Calculated properties

DD-PBE0 on HSE06 geometries gives Au on Si's site next to Ga on Si's site in diamond cubic Si (Fd-3m) (charge 0, spin 1, about C3v symmetry, nucleus: Si with 4 Si at 2.36 to 2.37 Å, 5.82 Å from the atom with the most spin, mean of 3 alike) (remark: the ground state is unsure; the isotropic part lacks core polarization) a ²⁹Si isotropic hf coupling (Axx + Ayy + Azz)/3 of -5.26 MHz and a ²⁹Si dipolar hyperfine coupling T (A∥ = a_iso + 2T) of -1.42 MHz.
RPBE//r2SCAN+rVV10 predicts that the reaction O-GaEt2* + N2O → O-GaEt(OEt)* + N2 (oxidant's insertion; following O-H* + GaEt3 → O-GaEt2* + C2H6; the grafted Ga is bonded to one O and one OH of the surface) on α-cristobalite SiO2(101) with a single-silanol surface concentration of 4.9 × 10¹⁴ cm⁻² (simulation box cross-sectional area: 1.63 nm2) (remark: not checked against measurements) has a pre-reaction adsorption energy (negative = energetically favorable) of 0.13 eV, an E(separated products) − E(separated reactants) of -2.80 eV, an E(adsorbed products before desorption) − E(separated reactants) of -2.69 eV and a desorption energy of the gas-phase product of -0.11 eV.
transition-state theory on ωB97M-V//r2SCAN+rVV10 gives the etch step *TiF3 + HF(g) → *TiF3-F + H (on 1 OH) (HF splitting its H-F bond; once the site has reacted with 3 HF) on bare anatase TiO2 (001) slab (periodic surface cell, 1.28 nm² in area) (remark: not checked against measurements; the surface is metastable, as it has a lower form) a log10 of the rate per vacant site in s⁻¹ for barrier crossing from the gas phase, 1 Torr and 600 °C of 4.3, a log10 of the rate constant (s⁻¹) from the adsorbed state at 25 °C of 8.6, a log10 of the rate constant (s⁻¹) from the adsorbed state at 250 °C of 10.3 and a log10 of the rate constant (s⁻¹) from the adsorbed state at 600 °C of 11.1.
DD-r2SCAN gives a platinum substitutional (Pt_Ge) in Ge-I (ground-state configuration in each charge state) a lowest principal elastic dipole moment at charge +1 and EF = Ev (positive sign: defect expands the lattice) of -3.2 eV, an elastic dipole tensor, middle principal component, q = +1, EF at VBM, positive if the defect expands the lattice of -2.3 eV and a largest elastic dipole eigenvalue at charge +1, Fermi energy at the valence-band maximum (positive if the lattice expands) of 5.0 eV.